Calculated properties

(1 0 1)-oriented intermetallic TiBi2 surface (I4/mcm), d_slab = 6.7 Å by DFT (PBEsol) => density of states within about 0.2 eV of the Fermi energy 0.763 states/eV per atom
(10-11)-oriented intermetallic Li3In2 surface (R-3m), d_slab = 11.7 Å by AM05 => density of states within about 0.2 eV of the Fermi energy 0.317 states/eV per atom
IrGe (Pnma), (110) surface, 9.0 Å film by HSE06 hybrid DFT => density of states within about 0.2 eV of the Fermi energy 0.348 states/eV per atom
(0 0 1)-oriented intermetallic ZrAg4 surface (Immm), d_slab = 7.3 Å by HISS => density of states within about 0.2 eV of the Fermi energy 0.385 states/eV per atom